Calculated properties

Crystal & Space group & Case & Functional & Remark & Result \\
\hline
the aqueous cleavage of the Si-O bond of Si(CH3)3-OSiH3 (a cluster model of a low-k organosilicate) by HF with acetic acid & - & 3 further explicit waters, etchant at 1 mol/L, its parts already together, direct path with no adduct & r²SCAN-D4/SMD//B3LYP-D4 & this method missed its lab check & activation free energy at 25 °C (largest rise from the reactants or any earlier minimum) 92.0 kJ mol⁻¹; lg(k/s⁻¹) per bond from Eyring theory at 25 °C and c(preassociated etchant) = 1 mol/L -3.3 \\
short-circuited Mo(110)/wurtzite Al0.67Sc0.33N(0001)/Mo(110) capacitor & - & 8 cation planes thick, ordered alloy with zigzag chains of the rarer cation, bcc Mo strained to fit the film, abrupt single-domain model, with 1 N added for each outermost cation at its top interface, polarized toward the top interface & PBEsol on r²SCAN+rVV10 geometries & not checked against measurements; includes any change in the interface's reconstruction & uncorrected N incorporation energy at the stoichiometric interface, referenced to N2 at 0 K -1.76 eV per N added \\
hydrogenated amorphous silicon, with 10% H (modelled as H12Si108) & - & reaction Si-Si + HF → Si-F + H-Si of one molecule with one Si-Si bond, mean over 2 typical bonds & r²SCAN on r²SCAN+rVV10 geometries & barely checked against measurements; a learned potential made the glass; probably about 0.2 eV too low, to judge by coupled cluster on molecules; many such bonds gave no path & transition-state energy above the molecule's lowest state beside the bond 0.68 eV \\
Si2H6/a-Al2O3 with 7.2 surface OH groups per nm² & - & molecular adsorption, coverage 0.90 nm⁻² & r²SCAN+rVV10 & not checked against measurements; one small patch, and a learned potential made the glass; the surface is metastable, as it has a lower form & adsorption energy (negative if bound) -0.63 eV \\
Si0.75Ge0.25(001)-2×1 with co-adsorbed H on surrounding sites & - & reaction Cl* + H* → HCl(g) (recombinative desorption) at neighbouring atoms of two dimers in one row (Si-Cl and Si-H), 2.41 nm² supercell & HSE06-D3(BJ)//r²SCAN+rVV10 & not checked against measurements; one random arrangement of the alloy & reaction energy with products at infinite separation 3.18 eV; E_rxn, adsorbed final state, no desorption 3.10 eV; desorption energy of the gas-phase product 0.08 eV \\
short-circuited Cu(110)/wurtzite AlN(0001)/Cu(110) capacitor & - & 8-cation-layer film, fcc Cu electrodes strained to the film's lattice, monodomain, sharp interfaces & PBEsol with a finer k-mesh on r²SCAN+rVV10 geometries & the same calculation in HSE06 missed its lab check & conduction-band offset from the electrode Fermi level (P away from the interface) 3.18 eV; electron Schottky barrier height with polarization pointing toward the interface 2.12 eV; E_F − E_V at the interface that the polarisation points away from 1.00 eV; p-type Schottky barrier with polarisation pointing towards the interface 2.07 eV \\
Co at the (10-11)[1-210] symmetric tilt grain boundary in hcp Ru & - & substituting on the most compressed Ru site, one solute atom per 0.66 nm² & r2SCAN meta-GGA & this method missed its lab check & impurity segregation energy with respect to the substitutional position in bulk Ru (negative = attractive) -0.43 eV \\
amorphous MoO3 with 4.1 OH per nm² (a model of molybdenum's native oxide) & - & reaction SiMe3(NMe2) → SiMe3* + NMe2* (SiMe3(NMe2) = (dimethylamino)trimethylsilane), 1.46 nm² cell & rev-vdW-DF2//r²SCAN+rVV10 & r2SCAN+rVV10 missed its lab check on barriers; one patch of a glass that a learned potential made & ΔE_TS (vs. separated reactants) 0.28 eV \\
W & Im-3m & under a constant hydrostatic pressure of 4 GPa, in shear on (112) along [-1-11], other stresses relaxed, stress and strain counted from the hydrostatic state & r2SCAN meta-GGA & - & length of the most stretched W–W bond at 0% shear strain 3.154 Å; length of the most stretched W–W bond at 1.4% shear strain 3.174 Å; length of the most stretched W–W bond at 3.5% shear strain 3.206 Å; length of the most stretched W–W bond at 7% shear strain 3.262 Å; length of the most stretched W–W bond at 10.5% shear strain 3.322 Å; length of the most stretched W–W bond at 14% shear strain 3.383 Å \\
amorphous 5:1:3 indium-gallium-zinc oxide & - & O atom (bonded to 3 In; to 3 In and 1 Zn without the defect; 2.19 Å from the defect) at an O vacancy (charge +2; the missing O was bonded to 3 In; nearest metals In at 2.1 Å, In at 2.4 Å, In at 2.5 Å, Ga at 3.1 Å and Zn at 3.5 Å) & LAK on r²SCAN geometries & such values missed their lab check; a learned potential made the glass & ¹⁷O QCC (C_Q) 6.00 MHz \\
H interstitial in amorphous In-Ga-Zn-O (In:Ga:Zn = 5:1:6) & - & structure 6, 162 atoms per cell & HISS + transition-state theory with r²SCAN prefactors & a learned potential made the glass; the activation energy is too high, to judge by measurements & E_a(D) of the defect (q = +1, 100–400 °C) 1.17 eV; log10 of the diffusion prefactor in cm²/s (charge +1, 100 to 400 °C) -0.9 \\
aqueous conversion of [In(CH3S)(H2O)5]²⁺ (distorted octahedral, singlet, ligand bound by 1 thiol S) to [In(CH3S)(H2O)6]²⁺ (pentagonal bipyramidal, singlet, ligand bound by 1 thiol S) & - & balanced by liquid water; ligand, in any protonation state: methanethiolate & ωB97M-V/SMD//B3LYP-D4 with no outer waters & not checked against measurements & ΔG°(25 °C) 17.7 kJ mol⁻¹ \\
IGZO (InGaZnO4) & P2/m & (N_O + Zn_Ga) complex, Ga and Zn ordered in rows, charge +3, C1 symmetry, local vibrational mode: the 3rd highest of 3, mostly of atoms other than the defect's N & PBEsol at r²SCAN's lattice & its lab check passed, but had no case like this; may lie within the host's longitudinal optical band & harmonic wavenumber 719 cm⁻¹ \\
Ca-doped rutile TiO2 with 1 Ca replacing Ti and 1 O vacancy per 8 formula units & - & clamped single-domain crystal at 0 K, lowest-energy atomic arrangement found, optimized at zero stress, space group Cm, referred to ideal rutile axes a ≤ b & r²SCAN+rVV10 with PBEsol's Born charges and ε∞ & this method missed its lab check; undoped rutile TiO2 comes out much too soft & mean static relative permittivity 32.3; static κ along the a axis 32.0; static dielectric tensor component ε_bb 32.0; c-axis static κ 33.1 \\
OH-terminated amorphous HfO2 (6.7 OH nm⁻²) & - & reaction O-H* + Hf(NMe2)4 → O-Hf(NMe2)3* + HNMe2 (Hf(NMe2)4 = tetrakis(dimethylamido)hafnium) at a full inhibitor layer of pyrrole (bound by pyrrole + OH* → C4H4N* + H2O; 3.3 per nm²), 1.19 nm² supercell, gas pressure 10 Pa & transition-state theory on ωB97M-V//r²SCAN+rVV10 & not checked against measurements; an unconfirmed saddle; one patch of a glass that a learned potential made; with estimated vibrations & log10 of the site-normalized net reaction rate in s⁻¹ at 150 °C, with competing channels neglected -4.0; log10 of the site-normalized net reaction rate in s⁻¹ at 250 °C, with competing channels neglected -4.6; log10 of the site-normalized net reaction rate in s⁻¹ at 350 °C, with competing channels neglected -5.1 \\
one Mn atom on free-standing monolayer 1H-MoSe2 with a vacancy of one Mo and all its six Se neighbours & - & - & r²SCAN+rVV10 & not checked against measurements; the empty opening is metastable; a trap on the path costs more to leave; leaving the opening costs more & through-sheet diffusion barrier from where the atom lands 0.18 eV \\
BaAu2In2 & Pnma & r2SCAN-relaxed structure, b < a < c & PBEsol + Boltzmann transport with a constant relaxation time & the same calculation in r2SCAN missed its lab check on Hall coefficients for a constant mean free path; so anisotropic that a polycrystal's value can lie far from the mean & weak-field ordinary Hall coefficient at 295 K with the magnetic field along the a axis 3.51 ×10⁻¹⁰ m³/C; ordinary Hall effect (OHE) coefficient in a weak b-axis magnetic field at 295 K (negative for electrons) 8.31 ×10⁻¹⁰ m³/C; 295 K low-field ordinary Hall coefficient (B along c, electrons negative, holes positive) 5.05 ×10⁻¹⁰ m³/C; orientationally averaged weak-field ordinary Hall coefficient at 295 K 5.62 ×10⁻¹⁰ m³/C \\
gaseous Ni(allyl)2 & - & name: bis(allyl)nickel & binary-encounter-Bethe (BEB) theory on Hartree-Fock orbitals with an ωB97M-V threshold & not checked against measurements; Hartree-Fock's electronic state may differ from DFT's & electron collisional ionisation rate coefficient in a Maxwellian plasma with kT_e = 2 eV 9.9e-16 m³/s; electron collisional ionisation rate coefficient in a Maxwellian plasma with kT_e = 3 eV 5.4e-15 m³/s; electron collisional ionisation rate coefficient in a Maxwellian plasma with kT_e = 5 eV 2.7e-14 m³/s; electron collisional ionisation rate coefficient in a Maxwellian plasma with kT_e = 10 eV 1.2e-13 m³/s \\
the reaction Ru(chd)(CO)3* → Ru(chd)(CO)2* + CO* on Ru/Si-terminated CsCl-type RuSi(110) & - & chd: 1,3-cyclohexadiene & optB88-vdW//rev-vdW-DF2 & the same calculation in rev-vdW-DF2 missed its lab check; DFT didn't follow the whole path; the saddle is mainly another motion than the bond's breaking & E_a from the adsorbed reactant 0.19 eV; E_TS − E(gas-phase reactant) -0.53 eV \\
Si(100)-(2×1), with one NH2 and one H on each dimer, and every NH2 on the same side of the row & - & C atom (bonded to 3 H and In; one of 3 alike) of intact adsorbed InMe3, coverage 0.85 per nm² & r²SCAN on r²SCAN+rVV10 geometries & - & Q_Bader of C (ground state) -0.37 e; Bader charge on core-ionised C, counting the hole's positive charge -1.18 e; Bader electron gain ΔN of the adsorbate in response to core ionization (overestimates the transferred charge) 0.08; peak-to-peak variation of the initial-state carbon 1s shift among like atoms 0.25 eV \\
gaseous ZnMe(OAc) & - & name: (acetato)(methyl)zinc & binary-encounter-Bethe (BEB) theory on Hartree-Fock orbitals with an ωB97M-V threshold & not checked against measurements & electron-impact total ionization cross section (TICS) at 100 eV 12.1 Å²; electron-impact total ionization cross section (TICS) at 200 eV 10.4 Å²; electron-impact total ionization cross section (TICS) at 500 eV 6.60 Å²; electron-impact total ionization cross section (TICS) at 1000 eV 4.18 Å² \\
chain-C6 adsorbed on Al-terminated Al3Ti(110) & - & chain-C6: a chain of bare carbon atoms & optB88-vdW//rev-vdW-DF2 & the same calculation in rev-vdW-DF2 missed its lab check & formation energy relative to CH4(g) and H2(g) 9.92 eV \\
amorphous ternary oxide containing indium and zinc in a mole ratio of 1 to 3 & - & O atom (bonded to 2 In and 1 Zn; 3.09 Å from the defect) at an O vacancy holding one H (charge -1; as H on metal; the missing O was bonded to 4 Zn; nearest metals Zn at 1.3 Å, Zn at 1.7 Å, Zn at 1.7 Å, Zn at 2.8 Å and In at 3.3 Å) & HSE06 on r²SCAN geometries & such values missed their lab check; a learned potential made the glass; it may ionize in a larger cell; metals trap two of the electrons, and in HSE06 such forms are almost never as stable as charge +1; includes a lasting rearrangement of the glass & ¹⁷O QCC (C_Q) 4.24 MHz \\
GaN(0001)-(2×2)-Ga_ad, clean surface & - & reaction N2H4(g) → N2H3* + H* (dissociative adsorption; N2H3 goes to the Ga rest atom and H to the Ga adatom) at an adatom and the nearest rest atom (bare Ga and bare Ga), 1.05 nm² supercell & transition-state theory on RPBE//r²SCAN+rVV10 & r2SCAN+rVV10 missed its lab check on barriers & log₁₀ of the rate of crossing the barrier from the gas, per free site, in s⁻¹, at p = 1 Torr and T = 1100 °C 1.7; log₁₀ of the first-order rate constant for reaction from the adsorbed state, in s⁻¹, at 700 °C 8.7; log₁₀ of the first-order rate constant for reaction from the adsorbed state, in s⁻¹, at 900 °C 9.5; log₁₀ of the first-order rate constant for reaction from the adsorbed state, in s⁻¹, at 1100 °C 10.1 \\